WNbAl10 (P312, trigonal), uniaxial strain ε = -1% along [0001]
functional: rev-vdW-DF2
remark: doubtful
density of states within about 0.4 eV of the Fermi level: 0.295 states/eV per atom

SnMo3Te8 (Pmm2)
functional: rVV10
density of states within about 0.4 eV of the Fermi level: 0.452 states/eV per atom

ordered ScTa0.5Nb0.5N2 (P3m1, trigonal), (11-20) biaxial strain, ε = +2.4%
functional: GGA-PBE
density of states within about 0.4 eV of the Fermi level: 0.142 states/eV per atom
mean in-plane stress, positive in tension: 12.30 GPa

Ta3WMo4N4 (P4mm), -0.75% biaxial strain in the (001) plane
functional: r²SCAN
density of states within about 0.4 eV of the Fermi level: 0.290 states/eV per atom